First-principles data

KGeO in I4/mmm by MACE-MPA-0 (machine-learned potential) (remark: without LO-TO splitting) => ω_max(Γ) 671 cm⁻¹